Calculated properties

scalar-relativistic r²SCAN predicts that an isolated pair of neutral Ne and Ca atoms (lowest electronic state found, spin-unrestricted) has a ⟨S²⟩ value at R = 0.4 Å of 2.00, a ⟨S²⟩ value at R = 0.45 Å of 2.00, a ⟨S²⟩ value at R = 0.5 Å of 2.62, a ⟨S²⟩ value at R = 0.6 Å of 2.00, a ⟨S²⟩ value at R = 0.7 Å of 2.00 and a ⟨S²⟩ value at R = 0.8 Å of 2.00.

r²SCAN-D4//ωB97X-D3(BJ) gives the gas-phase dissociative electron attachment e⁻ + Si(OH)3(OEt) → Si(OH)2(OEt) + OH⁻ (remark: not checked against measurements) a 0 K thermochemical threshold energy of 4.00 eV.

HSE06 ΔSCF on r²SCAN geometries gives an O atom (neighbours Zn at 2.00 Å (which has 4 O), Zn at 2.01 Å (4 O), In at 2.09 Å (5 O), In at 2.25 Å (6 O)) in amorphous In-Zn oxide (In:Zn = 1:1) (defect-free, quenched sample 4) (remark: not checked against measurements; a learned potential made the glass) an O 1s core-level shift (CLS) from the mean O binding energy in the pristine film of 0.08 eV.

PBEsol + Boltzmann transport with a constant mean free path gives GaPdLi2 in F-43m (structure optimized with r2SCAN) (remark: not checked against measurements) a transverse orbital magnetoresistance Δρ/ρ at Bλ = 100 T nm (averaged over three axes) of 0.38 %, a transverse orbital magnetoresistance Δρ/ρ at Bλ = 1000 T nm (averaged over three axes) of 17 %, a three-axis-averaged longitudinal orbital magnetoresistance at Bλ = 100 T·nm of 0.17 % and a three-axis-averaged longitudinal orbital magnetoresistance at Bλ = 1000 T·nm of 6.2 %.

DFT (r2SCAN) predicts that an O atom (of a hydroxyl; neighbours Ga at 1.93 Å (which has 4 O), In at 2.25 Å (5 O), Zn at 2.27 Å (4 O); H at 1.018 Å; 1.02 Å from the defect) at interstitial H (charge -1; as a hydroxyl; nearest metals Zn at 2.4 Å, Ga at 2.5 Å, In at 2.6 Å, In at 2.7 Å and Zn at 3.0 Å) in non-crystalline InGaZnO4 formed by cooling at 3 kelvin per picosecond (remark: not checked against measurements; a learned potential made the glass; it may ionize in a larger cell; metals trap two of the electrons, and in HSE06 such forms are almost never as stable as charge +1; includes a lasting rearrangement of the glass; without the cell's charged background, about 0.2 eV higher per unit of positive charge; with the core hole its sign may differ) has an initial-state ΔBE(O 1s) vs. the O mean in the defect-free film of 1.22 eV and an initial-state O 1s core-level shift (CLS) from the same atom's binding energy in the pristine structure of 0.54 eV.

DFT-PBEsol gives a single Ru adatom on Mo(110) with Zr in a quarter of its top layer (remark: not checked against measurements; the added element's arrangement is assumed) a surface migration energy by the hopping mechanism, easiest direction of 1.512 eV.

r²SCAN on HSE06 geometries gives the point defect Ir(i) in alpha-quartz silica in P3_221 (charge +1, spin 1, about C2 symmetry, nucleus: O with 2 Si at 1.66 to 1.67 Å and 1 Ir at 2.08 Å, 2.08 Å from the atom with the most spin, mean of 2 alike) (remark: in a test radical the isotropic part was over 25% off the all-electron value) a ¹⁷O isotropic hyperfine coupling constant of -0.20 MHz and a uniaxial hyperfine constant b of the oxygen-17 nucleus (A∥ = a + 2b) of -0.80 MHz.

ωB97X-D3(BJ) gives gaseous RhOF⁺ (doublet, cation of: fluorooxorhodium) a harmonic frequency ω_1 (of 3 modes, lowest first) of 189 cm-1, a harmonic frequency ω_2 (of 3 modes, lowest first) of 755 cm-1 and a harmonic frequency ω_3 (of 3 modes, lowest first) of 1087 cm-1.

rev-vdW-DF2//r²SCAN+rVV10 predicts that the reaction aniline → NHPh* + H* (by N-H scission) on H-covered Ru(0001) (1 ML, fcc sites) (1.01 nm² supercell) (remark: r2SCAN+rVV10 missed its lab check on barriers) has an activation energy E_a referenced to the adsorbed state of 1.95 eV and an E_TS − E(separated reactants) of 1.27 eV.

rev-vdW-DF2 gives O-for-Bi substitution in a freestanding monolayer of BiOCl (remark: the same atoms are lower as another defect; such values missed their lab check) a (+2/0) thermodynamic transition level above the valence band edge of -0.28 eV, a (+2/0) thermodynamic transition level below the conduction band edge of 3.03 eV and a (+2/0) charge transition level relative to the vacuum level of -7.94 eV.

r²SCAN+rVV10 gives the reaction Hf(NMe2)4 → C8H23HfN4* + H* (by C-H scission; Hf(NMe2)4 = tetrakis(dimethylamido)hafnium) on non-crystalline RuO2 skin on Ru(0001) carrying 3.8 OH groups per nm² (native oxide of ruthenium, modelled) (1.57 nm² supercell) (remark: one patch of a glass that a learned potential made) a C–H separation at the saddle point for the bond that breaks of 1.62 Å and a lower limit on the imaginary-mode wavenumber at the TS of 224 cm-1.

ωB97M-V//ωB97X-D3(BJ) gives the gas-phase dissociation GaH2(NMe3)⁺ → GaH(NMe3)⁺ + H (remark: not checked against measurements) an E_diss at 0 K of 3.37 eV.

CCSD(T)//ωB97X-D3(BJ) predicts that the gas-phase dissociative electron attachment e⁻ + InHMe → InMe⁻ + H (remark: not checked against measurements) has a 0 K thermochemical threshold energy of 1.16 eV.

ωB97M-V//ωB97X-D3(BJ) gives WF(NH2)⁻(g) → W(NH2)(g) + F⁻(g) (remark: not checked against measurements; a ground state's spin is unsure) an E_diss at 0 K of 3.59 eV.

rev-vdW-DF2 predicts that H loss from CH3NCH2* to give CH3NCH* and H* on the N-terminated (10-11) facet of epsilon-TaN (remark: not checked against measurements) has a surface reaction energy ΔE, each adsorbate in its own cell of -0.72 eV.

PBE0-D3(BJ) on r²SCAN+rVV10 geometries gives the reaction Si-Si + NH3 → Si-NH2 + H-Si of one molecule with one Si-Si bond in silicon (amorphous, hydrogenated, 10 at.% H, cell formula H12Si108) (at a 2.37 Å bond chosen as representative, where the Si under attack is bound to 4 Si and the departing Si to 4 Si, the latter's back bonds at 90°, 96° and 116° to the bond) (remark: the same calculation in r2SCAN+rVV10 missed its lab check on reaction energies; a learned potential made the glass; other bonds change too; some cells of the glass have a lower form) an energy of the product minus that of the free molecule plus the empty glass of 0.57 eV.

DFT (r2SCAN) predicts that an O atom (bonded to 3 Ga at 1.86 to 2.05 Å) in amorphous In-Ga-Zn-O (In:Ga:Zn = 1:3:2) (pristine, quenched model 5) (remark: such values missed their lab check; a learned potential made the glass; the sign means little, as η is near 1) has a ¹⁷O C_Q of 4.56 MHz and an asymmetry η_Q of the quadrupole coupling tensor of 0.95.

r²SCAN with HSE06 band edges gives the point defect Zn(Al) in Al7GaN8 in Cm (ordered alloy, Wyckoff position 2a, coordinated by 4 N at an average distance of 1.90 Å) (remark: a further charge may be stable; this method missed its lab check) a q_max (stable charge states) of 0.00 e and a lowest stable charge state of -1 e.

a collision-limit estimate on ωB97M-V//PBE0-D3(BJ) gives the gas-phase reaction Cd(NMe2) → Cd + NMe2 (remark: not checked against measurements; at the collision or kT/h limit) an upper-limit estimate of log10(k_∞ / s⁻¹) at T = 200 °C of 13.0 and an upper-limit estimate of log10(k_∞ / s⁻¹) at T = 300 °C of 13.1.

HSE06 + transition-state theory with a kT/h prefactor gives a regular O atom near the interface of amorphous SiO2 on amorphous InGaZnO4 (3.2 Å into the amorphous SiO2 from interface 1, total charge +1, reaction: O-H → H on another O, sought towards the channel's middle) (remark: one path at one site in one model; may include a change elsewhere in the stack; not checked against measurements) a common logarithm of the forward rate coefficient in s⁻¹, with zero-point correction, at 125 °C of 4.6, a common logarithm of the forward rate coefficient in s⁻¹, with zero-point correction, at 400 °C of 8.2, a common logarithm of the zero-point-corrected back-reaction rate in s⁻¹ at 125 °C of -10.1 and a common logarithm of the zero-point-corrected back-reaction rate in s⁻¹ at 400 °C of -0.5.

hybrid DFT (HSE06) predicts that the point defect C(i) in corundum (alumina) (μ_tot(q = +1) = 1 μB, μ_tot(q = 0) = 0 μB, q = +1 in a metastable atomic configuration) (remark: one charge is never the lowest (negative U); such values missed their lab check) has an E(q = +1, R_eq of q = 0) − E(q = +1, R_eq of q = +1) of 1.44 eV, a S_HR in charge state +1, from the geometry of charge state 0 of 18, an effective vibrational energy ħΩ of the charge +1 state along the +1/0 configuration coordinate of 74 meV, an E(q = 0, R_eq of q = +1) − E(q = 0, R_eq of q = 0) of 1.50 eV, a S_HR in charge state 0, from the geometry of charge state +1 of 19 and an effective vibrational energy ħΩ of the charge 0 state along the +1/0 configuration coordinate of 73 meV.

r²SCAN on r²SCAN+rVV10 geometries predicts that an Al atom (bonded to 6 O) of gaseous tris(acetylacetonato)aluminium (Al(acac)3) (in the isolated-molecule limit) has an Al Bader charge (ground state) of 2.53 e and a Bader charge on Al in the core-hole state, including the charge of the hole of 3.04 e.

RPBE//rev-vdW-DF2 predicts that Al(N(CH3)2)3Cl adsorbed on Al/Sc-terminated Al3Sc(111) (remark: the same calculation in rev-vdW-DF2 missed its lab check) has a formation energy relative to Al(s), CH4(g), NH3(g), HCl(g) and H2(g) of 5.11 eV.

DFT (r2SCAN) predicts that an O atom (bonded to 1 In and 2 Ga at 1.87 to 2.17 Å) in amorphous In-Ga-Zn-O (In:Ga:Zn = 2:3:1) (pristine, quenched model 1) (remark: such values missed their lab check; a learned potential made the glass) has a ¹⁷O C_Q of 4.21 MHz and an asymmetry η_Q of the quadrupole coupling tensor of 0.50.